rhombohedral In2SbBi [R3m, rhombohedral], (11-20) surface plane, 7.2 Å film by PBE → mean distance to the nearest neighbour 2.898 Å, distance between the film's outermost nuclei 5.416 Å, shortest distance between two atoms 2.865 Å
tetragonal Ga2AlSb3 [I-4m2, tetragonal], (100) surface plane, 6.6 Å film by r2SCAN → mean distance to the nearest neighbour 2.657 Å, distance between the film's outermost nuclei 4.890 Å, shortest distance between two atoms 2.643 Å
InAs, (001) film, about 14 Å thick, with N for the outermost As by PBE → mean distance to the nearest neighbour 2.540 Å, height between the outermost atoms 11.02 Å, distance from a replaced site to the nearest atom of the rest of the film 2.198 Å
As2Se3 [C2/m], sheet, 1 layer by PBE+D3(BJ) → mean distance to the nearest neighbour 2.528 Å, height between the outermost atoms 5.742 Å, lattice constant a 3.732 Å, lattice constant b 9.392 Å